{"formula": "bare Cu(111)", "case": "RuO4 adsorbed on a full inhibitor layer of octylphosphonic acid (bound by OctPO3H2 → PC8H18O3* + ½ H2; 5.4 per nm²), less one molecule per cell,, 1.48 nm² cell, gas at 10 Pa", "xc": "transition-state theory on r2SCAN+rVV10", "remark": "not checked against measurements; it binds more strongly between the inhibitors; the reference layer relaxed to a lower form; with estimated vibrations", "log10 of the equilibrium fractional coverage by the intact molecule at 250 °C, ignoring reactions": -6.3}